First-principles data

orthorhombic Ag2Al3 (space group Immm) by r2SCAN => shear modulus μ 28.7 GPa, Young's modulus 78.5 GPa, lateral contraction ratio ν 0.37, mass density 6.03 g/cm³, hydrostatic bulk modulus 99.6 GPa, A^U 1.3
tetragonal TaPt3Zn2 (space group P4/mmm) by r2SCAN => absorption cross section per unit volume of a small sphere in water from 400 to 700 nm 16 μm²/μm³, absorption cross section per unit volume of a small sphere in water from 700 to 1350 nm 4.6 μm²/μm³
trigonal Ba2(OH)2IBr (space group P3m1) by r2SCAN shifted to the HSE06 gap => n_∞ 1.76, ε_inf 3.11, 589 nm refractive index 1.80, birefringence Δn at long wavelengths 0.031, birefringence value (Δn) at λ = 589 nm 0.032, Abbe value 33
monoclinic NaPb2LaI8 (space group P2/m) by r2SCAN+rVV10 => electron occupation of the 5p subshell per iodine atom 5.4, centroid of the occupied I 5p PDOS (E_VBM = 0) -1.36 eV
cubic TiMnIrGe (space group F-43m) by HSE06 => calculated band gap 1.2 eV
trigonal NaLiPbF6 (space group P-31c) by HSE06 => calculated band gap 5.6 eV
monoclinic hydrazine bisborane (space group Pc) by r2SCAN+rVV10 => ⟨V_Bader⟩(N) 13.5 Å³, ⟨V_Bader⟩(H) 6.8 Å³, ⟨V_Bader⟩(B) 2.7 Å³
rhombohedral Ba3Cr2S6 (space group R-3c) by r2SCAN => avg. Bader charge (Ba) 1.48 e, avg. Bader charge (Cr) 1.40 e, avg. Bader charge (S) -1.21 e
orthorhombic Cs2MnTiSe4 (space group Fddd) by r2SCAN+rVV10 => ⟨V_Bader⟩(Cs) 40.0 Å³, ⟨V_Bader⟩(Mn) 14.7 Å³, ⟨V_Bader⟩(Ti) 10.9 Å³, ⟨V_Bader⟩(Se) 41.3 Å³
orthorhombic Rh6Cu5Sb (space group Cmmm) by r2SCAN => plasma energy ħω_p 4.28 eV, rms band velocity at the Fermi level 3.05 ×10⁵ m/s, resistivity–mean free path product (ρλ) 10.3 ×10⁻¹⁶ Ω m², lowest plasma frequency ω_p 4.09 eV, highest plasma frequency ω_p in any direction 4.47 eV, electrical resistivity times electron mean free path (ρ·λ) for transport along the best axis 9.29 ×10⁻¹⁶ Ω m²
tetragonal Ti2CoZn2 (space group I4/mmm) by r2SCAN => (ρλ)_max (worst transport axis) 33.0 ×10⁻¹⁶ Ω m², degree of spin polarization of the current -19 %
triclinic Na2Mg5(PO4)4 (space group P-1) by r2SCAN => r2SCAN band gap without spin-orbit coupling 5.90 eV
tetragonal SrAgZnSi2 (space group I-4m2) by r2SCAN => EFG V_zz (Zn) -2.78 ×10²¹ V/m², EFG asymmetry parameter η at the Zn site 0.00, size of the Zn NMR quadrupolar coupling C_Q 8.21 MHz, highest-frequency Zn NQR line 2.46 MHz, EFG V_zz (Si) 0.96 ×10²¹ V/m², EFG asymmetry parameter η at the Si site 0.69
gamma-germanium(II) telluride (space group Pnma) by r2SCAN+rVV10 => ΔE_hull 42 meV atom⁻¹, cohesion energy 3.31 eV per atom, mass density 6.22 g/cm³, DFT+SOC formation energy -0.019 eV per atom; vs measured: GeTe (R3m): cohesive energy = 589 kJ/mol (heats of formation), density = 6.14 g/cm³, formation enthalpy = -33.4 kJ/mol, or -0.173 eV/atom (298 K)
monoclinic zinc metavanadate (space group C2/c) by r2SCAN+SOC => spin splitting ΔE_VB 0.00 meV, valence-band spin-splitting strength α_v 0.00 eV Å, conduction band spin-splitting energy 0.00 meV, spin-splitting coefficient α for conduction electrons 0.00 eV Å
Ag2MgSiS4 (space group I-4) by r2SCAN => EFG V_zz (S) 10.3 ×10²¹ V/m², EFG asymmetry parameter η at the S site 0.05, size of the S NMR quadrupolar coupling C_Q 17.3 MHz, highest-frequency S NQR line 8.66 MHz
orthorhombic Fe4Ni3Pt (space group Pmma) by r2SCAN => d_NN(Fe–Fe) 2.47 Å, shortest Fe–Ni distance 2.53 Å, shortest Ni–Pt distance 2.57 Å
Pd6Au3Ga (space group P21/m) by r2SCAN => palladium 4d density of states at the Fermi energy per eV per palladium atom 0.55, gold 5d density of states at the Fermi energy per eV per gold atom 0.21, gallium 4s density of states at the Fermi energy per eV per gallium atom 0.13, gallium 4p density of states at the Fermi energy per eV per gallium atom 0.22
hexagonal NbRuGe (space group P-62m) by r2SCAN => formation energy per atom -0.4 eV per atom
NbRhZn2 (space group Pmmn) by r2SCAN => imaginary dielectric function ε_2 (interband only) at 0.5 eV 34, imaginary dielectric function ε_2 (interband only) at 0.75 eV 33, imaginary dielectric function ε_2 (interband only) at 1 eV 40, imaginary dielectric function ε_2 (interband only) at 1.25 eV 44, imaginary dielectric function ε_2 (interband only) at 1.5 eV 37, imaginary dielectric function ε_2 (interband only) at 2 eV 23
orthorhombic scandium oxide fluoride (space group Pmmn) by r2SCAN+rVV10 => electron occupation of the 3d subshell per scandium atom 1.1, centroid of the occupied Sc 3d PDOS (E_VBM = 0) -2.81 eV, electron occupation of the 2p subshell per oxygen atom 5.0, centroid of the occupied O 2p PDOS (E_VBM = 0) -1.74 eV, electron occupation of the 2p subshell per fluorine atom 5.6, centroid of the occupied F 2p PDOS (E_VBM = 0) -3.76 eV
delafossite copper(I) chromite by r2SCAN+U => pressure coefficient of the band gap dE_g/dP 5.0 meV/GPa, calculated dE_g/d ln V -0.79 eV, calculated dE_g^dir/d ln V -1.91 eV, log-log slope of magnetic moment versus volume 0.25, hydrostatic bulk modulus 160 GPa; vs measured: bulk modulus = 156 GPa (delafossite, rhombohedral, powder, high-pressure XRD)
tetragonal La2Pt4CuZn3 (space group P-4m2) by r2SCAN => avg. Bader charge (La) 1.69 e, avg. Bader charge (Pt) -1.09 e, avg. Bader charge (Cu) 0.07 e, avg. Bader charge (Zn) 0.31 e
cubic ZrNi4Ru (space group F-43m) by r2SCAN => saturation magnetic polarisation J_s 0.41 T, Fermi-level spin polarization -64 %